First-principles data

* Li4ZrNbTe2O12 (P1): PBEsol+DMFT at 600 K, paramagnetic mass enhancement by DMFT 1.02, electronic heat capacity coefficient γ by DMFT, per formula unit 6.7 mJ/(mol K²), instantaneous local moment by DMFT 1.387 μB, lasting local moment by DMFT 0.01 μB, paramagnet's gap by DMFT 0.0 eV
* V3N2 (R-3c): r2SCAN+DMFT at 600 K, paramagnetic mass enhancement by DMFT 1.28, electronic heat capacity coefficient γ by DMFT, per formula unit 9.8 mJ/(mol K²), instantaneous local moment by DMFT 1.755 μB, paramagnet's gap by DMFT 0.0 eV